Calculated properties

AuAlO2 (Pna21)
functional: r²SCAN
electron effective mass m*: 1.37 m0

Ba1 Na2 O4 Sn1 (I-42m, tetragonal)
functional: r²SCAN
electron effective mass m*: 0.41 m0

O4 Sb1 Ta1 (I41/a, tetragonal)
functional: LDA
electron effective mass m*: 0.82 m0

InAlO3 (R3c)
functional: LDA
electron effective mass m*: 0.29 m0

Ba2AlTaO6 (barium aluminum tantalate) (Fm-3m, cubic)
functional: PBEsol
electron effective mass m*: 0.84 m0

S4 Te1 Zr1 (P2/m, monoclinic)
functional: HSE06+D3(BJ)
remark: doubtful
electron effective mass m*: 0.44 m0

Sc2SSe2 (Immm)
functional: mTASK
electron effective mass m*: 0.53 m0

SnB2TiO6 (R-3)
functional: PBEsol
remark: doubtful
electron effective mass m*: 1.78 m0